Simulation summary

Task: estimate the PBE result for PdPtGeSi [Pm].
Answer: average DOS within approximately ±0.2 eV of the Fermi level 0.268 states/eV per atom

Q: What does PET-OMat-S (machine-learned potential) give for SnTi<sub>3</sub>C<sub>4</sub> [P-43m]?
A: The lowest ω<sub>opt</sub>(Γ) (< 0 if imaginary) is 143.6 1/cm.

Task: estimate the PET-MAD-S 1.6 (machine-learned potential) result for ordered CdSe<sub>0.5</sub>Te<sub>0.5</sub> [R-3m].
Answer: mean atomic volume 25.5 Å³ per atom

Q: What does PBE give for Ni<sub>5</sub>Ir<sub>3</sub>Ge<sub>2</sub>Si<sub>6</sub> [Pm] (+2% biaxial strain in the (001) plane)?
A: The average DOS within approximately ±0.4 eV of the Fermi level is 0.320 states/eV per atom, the strain energy is 8.259 meV atom⁻¹ and the average in-plane stress (tensile positive) is 4.767 GPa.

Task: estimate the r2SCAN result for IrCu3Al8 [C222] (+2% biaxial strain in the (001) plane) (remark: doubtful).
Answer: strain energy 7.215 meV atom⁻¹

Q: What does PBE give for AgAu<sub>2</sub> [P6<sub>3</sub>/mmc]?
A: The average DOS within approximately ±0.2 eV of the Fermi level is 0.251 states/eV per atom.

Q: What does optB88-vdW give for ReMoS<sub>3</sub>Se [Pmm2] (-1.6% uniaxial strain along [010])?
A: The average DOS within approximately ±0.4 eV of the Fermi level is 0.449 states/eV per atom.

Q: What does CHGNet 0.3.0 (machine-learned potential) give for MgCdGa2Al2O8 [Imm2] (+2% uniaxial strain along [100])?
A: The strain energy is 1.957 meV atom⁻¹ and the uniaxial tensile stress (negative in compression) is 2.773 GPa.